{"formula": "half-Heusler ScNiBi", "case": "(001) in-plane biaxial strain of -0.8%", "xc": "SevenNet-0 (machine-learned potential)", "min. optical phonon freq. at Γ (imag. as negative) [1/cm]": 137.6}
{"formula": "tetragonal IrO2 (iridium oxide)", "sg": "P42/mnm, No. 136", "xc": "PET-OMat-S (machine-learned potential)", "min. optical phonon freq. at Γ (imag. as negative) [1/cm]": 166.5}
{"formula": "wurtzite gallium phosphide", "xc": "PBEsol", "min. optical phonon freq. at Γ (imag. as negative) [1/cm]": 74.52}
{"formula": "half-Heusler NiZnSb", "xc": "PET-OMat-S (machine-learned potential)", "min. optical phonon freq. at Γ (imag. as negative) [1/cm]": 139.9}
{"formula": "orthorhombic Al2 As1 Ga1 Sb2", "sg": "Imm2, No. 44", "case": "at 6 GPa", "xc": "PBEsol", "min. optical phonon freq. at Γ (imag. as negative) [1/cm]": 47.01}
{"formula": "BaTiO3", "sg": "Amm2", "case": "+2% biaxial strain in the (100) plane", "xc": "PBEsol", "min. optical phonon freq. at Γ (imag. as negative) [1/cm]": 154.5, "average ε_∞": 5.668, "directionally averaged long-wavelength refractive index": 2.381, "observed": "unstrained BaTiO3 (P4mm): electronic permittivity 5.76 (approximate, square of visible refractive index 2.4); unstrained BaTiO3 (orthorhombic, Amm2): refractive index 2.395 (at 589 nm, least principal value)"}
{"formula": "hexagonal Cl1 H2 Y1", "sg": "P6/mmm, No. 191", "xc": "PBE", "min. optical phonon freq. at Γ (imag. as negative) [1/cm]": 24.35}
{"formula": "orthorhombic Mg1 O2 Zn1", "sg": "Pmn21, No. 31", "xc": "rigid-ion Morse (force field)", "min. optical phonon freq. at Γ (imag. as negative) [1/cm]": 109.0}
{"formula": "orthorhombic B1 C2 N1", "sg": "P2221, No. 17", "xc": "PBE", "min. optical phonon freq. at Γ (imag. as negative) [1/cm]": 687.9, "average ε_∞": 5.650}
{"formula": "SnSi", "sg": "F-43m", "case": "-4.5% biaxial strain in the (111) plane, other dimensions held", "xc": "PBEsol", "min. optical phonon freq. at Γ (imag. as negative) [1/cm]": 374.6}
{"formula": "HfZrO4", "sg": "P-4m2", "case": "at 12 GPa", "xc": "PBEsol", "min. optical phonon freq. at Γ (imag. as negative) [1/cm]": 135.1}
{"formula": "cubic potassium bismuthide", "xc": "SCAN", "min. optical phonon freq. at Γ (imag. as negative) [1/cm]": 56.73}
{"formula": "rhombohedral Mg1 Mn1 O2", "sg": "R-3m, No. 166", "xc": "PET-OMat-S (machine-learned potential)", "remark": "not the ground state", "min. optical phonon freq. at Γ (imag. as negative) [1/cm]": 180.1}
{"formula": "hexagonal Ge1 Si1 W2", "sg": "P-6m2, No. 187", "xc": "PBEsol", "min. optical phonon freq. at Γ (imag. as negative) [1/cm]": 145.1}
{"formula": "MoAl3", "sg": "I4/mmm", "xc": "PET-OMat-S (machine-learned potential)", "min. optical phonon freq. at Γ (imag. as negative) [1/cm]": 181.3}
{"formula": "orthorhombic As2 In4 P1 Sb1", "sg": "Pmm2, No. 25", "xc": "PET-OMAD-S (machine-learned potential)", "min. optical phonon freq. at Γ (imag. as negative) [1/cm]": 39.85}